First-principles data

vdW-DF-C09 gives NaLiMnI2Br2 (C2) (remark: doubtful: it includes the strain energy of another functional's geometry) a ΔE_mix vs. I-4 NaLiMnI4 and I-4 NaLiMnBr4 of -23.49 meV per atom.